Simulation summary

Task: estimate the r2SCAN+rVV10 result for beta-magnesium orthosilicate.
Answer: magnetic moment per atom 0.0 Bohr magnetons per atom

Task: estimate the r²SCAN result for SrZn5 [Pnma].
Answer: magnetic moment per atom 0.0 Bohr magnetons per atom

Task: estimate the r2SCAN+rVV10 result for rhombohedral YBiTe3 [R-3m].
Answer: magnetic moment per atom 0.0 Bohr magnetons per atom

Task: estimate the r²SCAN result for tetragonal ReAlGe [I4mm].
Answer: magnetic moment per atom 0.0 Bohr magnetons per atom

Q: What does r²SCAN give for orthorhombic Hf2Ni2Hg [Cmmm]?
A: The magnetic moment per atom is 0.0 Bohr magnetons per atom.

Q: What does HSE06 give for cubic Ca6ZrO8 [Fm-3m]?
A: The magnetic moment per atom is 0.0 Bohr magnetons per atom.

Task: estimate the r2SCANh result for tetragonal B16BiAs8P7 [I-4].
Answer: magnetic moment per atom 0.0 Bohr magnetons per atom

Q: What does r2SCAN+rVV10 give for tetragonal Sr2Ag2NiO2Se2 [I4/mmm]?
A: The magnetic moment per atom is 0.0 Bohr magnetons per atom.

Task: estimate the r²SCAN result for La2Pd3Cd [Pmc21].
Answer: magnetic moment per atom 0.0 Bohr magnetons per atom

Task: estimate the PBEsol result for hexagonal BaTaS3 [P6_3/mmc].
Answer: magnetic moment per atom 0.0 Bohr magnetons per atom

Task: estimate the HSE06 result for tetragonal La5PtSe4 [I4/mmm].
Answer: magnetic moment per atom 0.0 Bohr magnetons per atom

Q: What does HSEsol give for tetragonal CdZn15Be16Te32 [I-4m2]?
A: The magnetic moment per atom is 0.0 Bohr magnetons per atom.

Q: What does r²SCAN give for Heusler Cu2ZrAl?
A: The magnetic moment per atom is 0.0 Bohr magnetons per atom.

Q: What does PBEsol give for hexagonal LiHg3 [P6_3/mmc]?
A: The magnetic moment per atom is 0.0 Bohr magnetons per atom.

Task: estimate the vdW-DF3-opt2 result for rhombohedral yttrium hydride oxide [R-3m].
Answer: magnetic moment per atom 0.0 Bohr magnetons per atom

Q: What does r²SCAN give for BaAg4As2 [R-3m]?
A: The magnetic moment per atom is 0.0 Bohr magnetons per atom.